First-principles data

* D022 NbAl3 (I4/mmm), +3.6% uniaxial strain along [001], other dimensions held: revPBE average DOS within approximately ±0.2 eV of the Fermi level 0.145 states/eV per atom
* Ga1 N1 Ni1 V2 (P4/mmm), in the Mn2NiGaN lattice: DFT (PBE) average DOS within approximately ±0.2 eV of the Fermi level 0.485 states/eV per atom, highest spin magnetic moment among all atomic sites 0.000 μ_B
* Cu2 Nb1 Ni1 (F-43m): DFT (PBEsol) average DOS within approximately ±0.2 eV of the Fermi level 0.916 states/eV per atom, average electron speed at the Fermi level 2.506 10⁵ m/s
* Rh3Pb2Se2 (R-3m): DFT (PBEsol) average DOS within approximately ±0.2 eV of the Fermi level 0.485 states/eV per atom